DFT results

Crystal  Symmetry  System  Method  Remark  Result
Ir6Cu6Al11Ga  Cm  two widely spaced dopants  PET-MAD-S 1.6 (machine-learned potential)  doubtful: the cells may differ in a second way, such as a distortion that only some of them made, so their differences needn't come from the stated change  interaction energy of the pair (negative for attraction) 0.005 eV
HfPtSi  P2_1/m  -  rev-vdW-DF2  -  density of states within about 0.4 eV of the Fermi level 0.285 states/eV per atom
Y4PdZn2Al  -  (10-10) film, about 7 Å thick ({211} on the underlying cubic axes)  PBEsol  -  density of states within about 0.2 eV of the Fermi level 0.915 states/eV per atom
AmI2  P2_1/c  -  HISS  -  largest spin moment on one atom 6.740 μB
NbMoPt4  Pmmm  (110) face, 4.5 Å slab  PET-OMat-S (machine-learned potential)  -  surface energy 1.8 J/m²
Ti6CoCu5  Cmm2  (010) surface, 19.4 Å film  r²SCAN  -  work function 4.3 eV
Zr2AuAg  I4/mmm  (100) face, 8.5 Å slab  HSE06  -  computed band gap 0.0 eV
Ca2Ag5Zn5  Pmmm  neutral calcium-site vacancy (next to 10 Ag and 8 Zn), 24-atom host supercell  r²SCAN  -  density of states within about 0.4 eV of the Fermi level 0.393 states/eV per atom
BaPbHgO2Br2  Cm  neutral oxygen-site vacancy (4-fold site), 28-atom host supercell  r²SCAN  -  computed widest gap near the Fermi level 2.721 eV; computed gap between filled and empty levels 2.721 eV
Fe4Al3Si  P4/mmm  (110) face, 4.0 Å slab  r²SCAN  doubtful: it includes the strain energy of another functional's geometry  surface energy 1.6 J/m²
Ti2TaSb  P4_2/mmc  neutral titanium antisite on the antimony site, 32-atom host supercell  r²SCAN  -  density of states within about 0.4 eV of the Fermi level 1.180 states/eV per atom
Ca3Cu2Mn2As4  P-3m1  bismuth on the arsenic site (3-fold site), 1 out of 12  r²SCAN  -  lattice constant a 4.221 Å; lattice constant c 15.02 Å; mean distance from the doped site to its 3 nearest neighbours 2.601 Å; change in volume per atom 2.482 %
Pd8AuIn2  C2/m  -  r2SCAN+SOC  doubtful: it includes the strain energy of another functional's geometry  formation energy -0.4 eV per atom
Zr8Al2C3N3  P-3m1  -  PBEsol  -  density of states within about 0.4 eV of the Fermi level 0.279 states/eV per atom
Cs3Cl2Br  P-3m1  -  PBEsol  -  volume 43 Å³ per atom
NaSrAs  F-43m  neutral lithium interstitial defect, 24-atom host supercell  HSE06  -  computed widest gap near the Fermi level 1.523 eV; computed gap between filled and empty levels 0.000 eV
PtSTe  P2_1/m  (001) face, 13.4 Å slab  vdW-DF2  -  work function 4.6 eV
SrLaCuTe3  P21/m  (010) surface, 4.4 Å film  HSE06  -  surface energy 0.4 J/m²
SrNiCu2Ga4  R-3m  Zn substituting for Ni, 1 in 4  r²SCAN  -  lattice constant a 4.120 Å; lattice constant c 28.44 Å; mean distance from the doped site to its 8 nearest neighbours 2.730 Å; change in volume per atom 1.654 %
Mg6Ir2Rh  -  (0001) film, about 8 Å thick (on the ordered crystal's own axes), with Ag for the outermost Mg  r²SCAN  -  computed band gap 0.0 eV
Ag5PdAl  P1  -  SevenNet-0 (machine-learned potential)  -  transverse speed of sound in a polycrystal 1.407 km/s; elastic Debye temperature 184.3 K
Bi4Se3Te3  Cm  -  HSE06+D3(BJ)  -  computed band gap 0.5 eV
Ag2CO3  P21/m  Pt substituting for Ag, 1 in 12  PBEsol  -  net spin moment of the cell 0.998 μB; largest spin moment on one atom 0.289 μB
PtPdGe4  R-3m  gold on the platinum site, 1 out of 4  PET-MAD-S 1.6 (machine-learned potential)  -  substitution energy 1.5 eV
Cd3Zn2S5  Imm2  neutral Cd vacancy (site 1 of 2), 30-atom cell, from the pure elements  r²SCAN  -  formation energy 4.4 eV
Co5InAl4  P4/mmm  (110) face, 8.0 Å slab  HSE06  -  work function 4.6 eV
LiBaP  P-6m2  scandium on the barium site, 1 out of 8  r²SCAN  -  substitution energy 1.9 eV
Pd3Zn2Al2  R-3m  (0001) surface, 20.4 Å film  r²SCAN  -  density of states within about 0.2 eV of the Fermi level 0.287 states/eV per atom
Pb4S3Se  Fmm2  -  PBEsol  -  lattice constant a 8.424 Å; lattice constant b 11.91 Å; lattice constant c 8.426 Å
Ni3V2O8  Cmce  Mo substituting for V, 1 in 4  PBEsol  -  net spin moment of the cell 11 μB; largest spin moment on one atom 1.455 μB
BaGeAs  -  thin (11-20)-oriented layer, film thickness ~9 Å  MS1  -  work function 3.1 eV
Sc3As2  Pnma  -  r²SCAN  -  density of states within about 0.4 eV of the Fermi level 0.724 states/eV per atom